single interstitial Au atom in a-Ru50Zr50, starting positions at the largest voids, after relaxation, mean over sites by DFT-r2SCAN (remark: a learned potential made the glass) -> q_Bader(Au) at the lowest-barrier saddle point -1.39 e, volume enclosed by the zero-flux surfaces around Au at the lowest-barrier hop's saddle point 24.6 Å³, atomic magnetic moment of Au at the saddle of the minimum-barrier hop 0 μB, minimum Au–neighbour separation at the saddle point of the most facile hop 2.64 Å